- tetragonal cesium actinium fluoride CsAcF₄ [P4/mmm]: r²SCAN static dielectric constant κ 7.3
- rhombohedral Sc₂MgSiO₆ [R-3]: r²SCAN min. optical phonon freq. at Γ (imag. as negative) 215.5 1/cm, orientationally averaged electronic relative permittivity εr,∞ 3.959, zero-frequency electronic refractive index (directional average) 1.990, Δn (ne − no) -0.086
- cubic HfAuSn intermetallic [F-43m]: vdW-DF3-opt1 calculated band gap 0.00 eV
- MgCu2Zn3 [P6/mmm]: HSE enthalpy of formation -0.10 eV per atom
- Cs2AuI [R3m]: HSE mean atomic volume 55.5 Å³ per atom
- rhombohedral copper aluminum tin oxide CuAlSn₂O₆ [R3], at 8 GPa: r²SCAN density of states within about 0.2 eV of the Fermi energy 0.604 states/eV per atom
- tetragonal Al₅PSb₄ [I-4], lattice fixed to that of Ga₅PSb₄: B3PW91 calculated band gap 2.19 eV
- cubic Ba₂AuBi intermetallic [Fm-3m], lattice fixed to that of Ba₂AuSb: HSE calculated smallest direct gap 1.165 eV
- Rb2MgGeTe4 [I-42m], +1.6% biaxial strain in the (100) plane, other dimensions held: GGA-PBEsol strain energy Es 2.477 meV/atom, average in-plane normal stress (+ tensile, − compressive) 0.704 GPa
- monoclinic Hg₄Be₂TeSe₅ [Cm]: GGA-PBEsol enthalpy of formation -0.34 eV per atom
- orthorhombic Rb₂KCsBr₄F₄ [Amm2]: r²SCAN orientationally averaged electronic relative permittivity εr,∞ 2.696, zero-frequency electronic refractive index (directional average) 1.642
- tetragonal Ni₃Cu intermetallic [P4/mmm]: mBEEF density of states within about 0.2 eV of the Fermi energy 0.867 states/eV per atom, avg. Fermi velocity vF 3.320 10⁵ m/s, spin polarisation near the Fermi level -64.35 %, largest local spin magnetic moment μ_spin 0.779 μB